Calculated properties

compound & symmetry & functional & correction by diffusion Monte Carlo to the cohesive energy [eV per atom] \\
\hline
C2N2Se2 & P212121 & diffusion Monte Carlo on cohesion (with LDA's fixed nodes, against r²SCAN+rVV10) & -0.09 \\
B1 SrTe & - & diffusion Monte Carlo on cohesion (with LDA's fixed nodes, against r²SCAN) & 0.00 \\
C4 Ca1 Li2 & Pnma, no. 62 & diffusion Monte Carlo on cohesion (with LDA's fixed nodes, against r²SCAN) & -0.01 \\
C1 O2 & Pa-3, no. 205 & diffusion Monte Carlo on cohesion (with LDA's fixed nodes, against r²SCAN) & -0.06 \\
stishovite (SiO2) & P42/mnm & diffusion Monte Carlo on cohesion (with LDA's fixed nodes, against r²SCAN) & 0.00 \\
Ba2 C6 Ca1 N6 O6 & R-3, no. 148 & diffusion Monte Carlo on cohesion (with LDA's fixed nodes, against r²SCAN) & -0.04 \\
As1 P1 Sr3 & R3c, no. 161 & diffusion Monte Carlo on cohesion (with LDA's fixed nodes, against r²SCAN) & -0.18 \\
ZrSeS2 & P21/m & diffusion Monte Carlo on cohesion (with LDA's fixed nodes, against r²SCAN+rVV10) & -0.07 \\